r²SCAN on r²SCAN+rVV10 geometries predicts that La in place of Hf at the 180° domain wall on (010) in polar orthorhombic (Pca21) HfO2 (with the tetragonal pattern kept and the polar layers in register, charge -1, defect at (0, 0, 0) of the non-polar parent's cell, one defect per 106 Å² of wall, wall moving with oxygen staying in its cation tetrahedron) (remark: not checked against measurements) has a barrier for the same area of wall without the defect of 0.560 eV.

HSE06 on r²SCAN+rVV10 geometries predicts that paired Y_Hf and V_O at the 180° DW on (010) in o-HfO2 (Pca2_1) (tetragonal order retained and polar layers in registry across the DW, defect charge +1, sites (0, 0, 0) and (0.25, -0.25, 0.25) of the nonpolar reference cell, O site coordination 3, 1 pair/53 Å² of DW, DW propagation by intra-tetrahedral O displacement) (remark: not checked against measurements) has a barrier for the same area of wall without the defect of 0.254 eV.

r²SCAN+rVV10 gives H substituting for O at the 180° domain wall on (010) in ferroelectric orthorhombic (Pca2_1) Hf0.5Zr0.5O2 (wall: tetragonal pattern retained and polar layers in register, cation order: alternating planes along c, charge: +1, defect position: (0.25, 0.75, 0.25) in nonpolar parent cell, site: O (CN 3), wall area per defect: 53 Å², wall motion: O stays in its cation tetrahedron) (remark: not checked against measurements) a barrier for the same area of wall without the defect of 0.141 eV.